First-principles data

Within r2SCAN+rVV10, a free-standing (101) slab of tetragonal (P42/nmc) Hf₀.₅Zr₀.₅O₂ with 6 cation layers (indexed on a 3.6 × 3.6 × 5.2 Å cell, Hf and Zr in alternate planes, bare, doped with 2 Sc for Hf and 1 O vacancy per 45 Å² cell, dopants in the second cation layer) (remark: not checked against measurements; the doped film is only metastable) is found to have a solution energy (taking up bixbyite Sc2O3 and giving off monoclinic HfO2) of -0.124 eV per Sc and a change on doping in the vacuum-level step (face near the dopants minus far face) of -0.96 eV.

Within r2SCAN on r2SCAN+rVV10 geometries, a freestanding (100)-oriented HfO₂ thin film 6 cation layers thick, cut from the ferroelectric orthorhombic Pca2_1 phase (polar axis c, 1×2 cell, bare, doped with 2 Sc for Hf and 1 O vacancy per 51 Å² cell, dopants in the second cation layer) (remark: not checked against measurements) is found to have a solution energy (taking up bixbyite Sc2O3 and giving off monoclinic HfO2) of 0.493 eV per Sc and a change on doping in the vacuum-level step (face near the dopants minus far face) of -0.31 eV.

Within PBEsol on r2SCAN+rVV10 geometries, a free-standing (110) film of 6 cation layers cut from rutile (P42/mnm) TiO2 (2×1 cell, bare, doped with 2 Sc for Ti and 1 O vacancy per 38 Å² cell, dopants in the middle layers) (remark: not checked against measurements) is found to have a solution energy (taking up bixbyite Sc2O3 and giving off rutile TiO2) of 1.029 eV per Sc and a magnitude of the change on doping in the vacuum-level step of 0.11 eV.